Computed values

crystal, space group, case, functional, remark, result, expt.
Tb-Y-Ga compound TbYGa4, "P6/mmm, hexagonal", "neutral Y-on-Tb antisite, vs. pure elements, 24 atoms/cell", MACE-MPA-0 (machine-learned potential), -, formation enthalpy -0.01 eV, -
TaW, Imma, "(010) surface, 4.6 Å film", PBE, -, surface energy γ 2.81 J/m2, -
Ti-Al compound TiAl4, "C2/m, monoclinic", "(100) slab, 7.2 Å thick film", LDA, -, work function Φ 4.57 eV, -
magnesium scandium gallium oxide MgScGaO4, "R3m, rhombohedral", "(11-20) slab, 6.6 Å thick film", PBEsol, -, valence band maximum below the vacuum level 5.92 eV, -
Pb7S6Se, "C2/m, monoclinic", "neutral Pb monovacancy (site 4 of 4), 28-atom supercell", PBE, -, average outward movement of the atoms coordinating the defect site 0.153 Å; maximum host-atom displacement 0.183 Å, -
V-Pt-Ni compound VPtNi, "Imm2, orthorhombic", "(110) slab, 8.7 Å thick film", PBE, -, mean density of states in a window of roughly ±0.2 eV centred on E_F 1.178 states/eV per atom, -
W2B, I4/mcm, "neutral O interstitial, under -2% of biaxial strain in the (001) plane, 24-atom cell", PBE, -, maximum host-atom displacement 0.142 Å, -
diamond cubic silicon (110), "Fd-3m, cubic", 3.8 Å film with H-terminated surfaces, HSE06, -, theoretical min. direct gap 2.877 eV, "bulk Si (Fd-3m): smallest direct gap = 3.4 eV (298 K, at Γ)"
Ga2BAs3 (11-20), "P3m1, trigonal", 3.9 Å thick film, r2SCAN, -, valence band maximum below the vacuum level 5.68 eV, -
Ru-Rh compound RuRh, "C2/m, monoclinic", "(001) slab, 13.8 Å thick film", PBE, -, theoretical VBM–CBM gap 0.00 eV, -
Si7C6Ge, "Cm, monoclinic", "Si-site Al (site 2 of 7), doped with 14.3% aluminum", r2SCAN, -, "lattice parameter along the a axis 10.73 Å; unit-cell parameter b 3.110 Å; c 9.870 Å; ⟨d_NN⟩ (dopant site, 4-fold coordination) 2.044 Å; volume change per atom 2.077 %", -
aluminum tantalum niobium oxide Al2TaNbO8, "Cm, monoclinic", -, r2SCAN, -, E_f -2.90 eV atom⁻¹, -
vanadium ruthenium nitride VRuN, "I-4m2, tetragonal", -, r2SCAN, -, theoretical VBM–CBM gap 0.00 eV, -
WGeSi, I4mm, -, optB88-vdW, -, mean density of states in a window of roughly ±0.4 eV centred on E_F 0.195 states/eV per atom, -
tantalum niobium carbide TaNbC2, "C2/m, monoclinic", -, PET-OMat-S (machine-learned potential), -, volume 11.3 Å3/atom, -
Li-Co compound LiCo2, "P63/mmc, hexagonal", "Co-site Pd (site 1 of 2), 1/24 substitution", MACE-MPA-0 (machine-learned potential), -, substitution energy E_sub -0.24 eV, -
cobalt nickel silicide CoNi3Si8, "Pmmm, orthorhombic", -, LDA, -, mean density of states in a window of roughly ±0.4 eV centred on E_F 0.192 states/eV per atom, -
Ba3Sr3GaBiO2, "P-4m2, tetragonal", "neutral Ba monovacancy (14-fold site), vs. pure elements, 30 atoms/cell", PBE, -, formation enthalpy 0.44 eV, -
hafnium zirconium titanium oxide HfZrTi2O8, "Cm, monoclinic", "Ti-site Al (site 1 of 2), 1/6 substitution", PBEsol, -, net magnetic moment of the simulation cell (spin only) 1 Bohr magnetons; max. atomic spin moment m_s 0.192 Bohr magnetons, -
gallium scandium indium oxide Ga2ScInO6, "P1, triclinic", -, PBEsol, -, bulk modulus B_0 134 GPa, -
Si2CGe, P3m1, "(11-20) surface, 6.9 Å film", PBE+D3(BJ), doubtful: it includes the strain energy of another functional's geometry, surface energy γ 0.60 J/m2, -
potassium yttrium copper sulfide KY2CuS4, "Cmcm, orthorhombic", "Cu-site Pd, 1/4 substitution", MACE-MPA-0 (machine-learned potential), -, substitution energy E_sub 0.42 eV, -
SiGe3O8, C2, "neutral O vacancy (site 3 of 4), 24-atom cell, from the pure elements", r2SCAN, -, formation enthalpy 3.30 eV, -
strontium aluminum silicide SrAlSi, "P-6m2, hexagonal", -, PBEsol, -, mean density of states in a window of roughly ±0.2 eV centred on E_F 0.413 states/eV per atom; average v_F 5.805 10⁵ m/s, -
orthorhombic nickel germanide (001), -, 5.7 Å thick film, PBE, -, work function Φ 4.39 eV, -
Ni-Fe compound NiFe, "R-3m, rhombohedral", "(11-20) slab, 4.9 Å thick film", PET-OMat-S (machine-learned potential), -, surface energy γ 2.33 J/m2, -
Y-In-Cu compound Y2InCu, "P4/mmm, tetragonal", -, TPSS, -, mean density of states in a window of roughly ±0.4 eV centred on E_F 0.862 states/eV per atom, -
tin silicide SnSi5, "P3m1, trigonal", "(11-20) slab, 7.9 Å film with H-terminated surfaces", PBEsol, -, valence band maximum below the vacuum level 4.67 eV, -
γ-TiAl, P4/mmm, "(110) surface, 6.0 Å film", LDA (VWN), doubtful: it includes the strain energy of another functional's geometry, surface energy γ 1.98 J/m2, -
yttrium niobate, "P2/c, monoclinic", "neutral O monovacancy (3-fold site), vs. pure elements, 24 atoms/cell", PBEsol, -, formation enthalpy 6.38 eV, -
Al2SeS, "P63mc, hexagonal", "two-dimensional crystal, 1L", PBE+D3(BJ), -, valence band maximum below the vacuum level 6.05 eV, -
wurtzite tin carbide, "P63mc, hexagonal", -, PBEsol, -, lattice parameter along the a axis 3.554 Å; c 5.818 Å; calculated density 6.823 g/cm3; mean nearest-neighbour distance 2.176 Å; average distance from Sn to its 4 nearest neighbors 2.178 Å, -